Formula, Case, Theory, Ru-F distance at the transition state (a bond that the reaction forms) [Å], "Ru-F distance at the transition state (a bond that the reaction breaks, shortest of 3) [Å]", "Ru-F distance at the transition state (a bond that the reaction breaks, longest of 3) [Å]", Lower bound on the transition state's imaginary frequency [cm-1]
Ru(0001) with its terrace covered by 8.9 F per nm², "etch step *RuF4 + *F → RuF5(g) (the Ru is an adatom, and takes F from the terrace), 1.01 nm² cell", r²SCAN+rVV10, 2.59, 2.22, 3.44, 135